[DFT-PBEsol] VRu2NbN4 (space group P3m1): mean atomic volume = 9.7 A^3/atom
[WC] Y2CoWO6 (space group R-3): maximum local spin moment = 1.939 μ_B